r2SCAN+rVV10 run on amorphous SiO2 with 4.1×10¹⁴ OH/cm², reaction O-H* + O-SnBr3* → (O)2SnBr2* + HBr (later ligand exchange; following O-H* + SnBr4 → O-SnBr3* + HBr; the grafted Sn is bonded to one O of the surface), 1.45 nm² cell (remark: this method missed its lab check on barriers; one patch of a glass that a learned potential made) finished: reaction barrier = 1.21 eV, Eb,rev referenced to the adsorbed products = 0.33 eV, ΔE‡_overall, largest rise from any state to a subsequent one, desorption step included = 1.26 eV
r2SCAN+rVV10 run on uncovered Ge(100)-p(2×2) with buckled surface dimers, reaction SiH3(NiPr2) → SiH3* + NiPr2* (dissociative adsorption), 1.28 nm² cell (remark: this method missed its lab check on barriers) finished: transition-state energy relative to the adsorbed state = 0.66 eV, ETS relative to separated reactants = -0.30 eV, Ea,rev = 0.79 eV, overall kinetic barrier (largest cumulative energy climb between any state and a later one) = 0.66 eV